Computed values

rutile GeO2, N-for-O substitution (N_O), charge +2, spin 1/2, about C1 symmetry, nucleus: Ge with 5 O at 1.76 to 2.18 Å and 1 N at 1.86 Å, 1.86 Å from the atom with the most spin
functional: DFT-HSE06
remark: this charge is never the stable one; the sign means little, as η is near 1
nuclear quadrupole coupling constant CQ of ⁷³Ge: 32.0 MHz
asymmetry parameter η: 0.93

α-quartz SiO2 in P3221, Ge on Si's site next to interstitial O, charge -1, spin 1/2, about C1 symmetry, nucleus: Ge with 5 O at 1.76 to 1.91 Å, part of the defect, 1.91 Å from the atom with the most spin
functional: r²SCAN on HSE06 geometries
nuclear quadrupole coupling constant CQ of ⁷³Ge: -17.1 MHz
N↑ − N↓ in the atom's Voronoi cell: -0.016 electrons